## interstitial H near the interface of SiO2 on the polar faces of 4H-SiC, 4.1 Å into the amorphous SiO2 from interface 2, the C face, (000-1), of 4H-SiC against SiO2, bonded to 1 O at charge +1, bonded to 1 Si at charge -1, Fermi level at the VBM of 4H-SiC, against H2 molecules
DFT-r2SCAN results
remark: one site in one model; its depth differs with its charge; not checked against measurements
formation energy for a defect charge of +1: -0.96 eV

## cyclo-CCH<sub>2</sub>CH<sub>2</sub>CHCHCH<sub>2</sub>CH<sub>2</sub>CH adsorption structure on Ir(100)
r2SCAN+rVV10//rev-vdW-DF2 results
remark: the same calculation in rev-vdW-DF2 missed its lab check; some starts fell apart, so it may be short-lived
formation energy referenced to gas-phase CH<sub>4</sub> and H<sub>2</sub>: 6.27 eV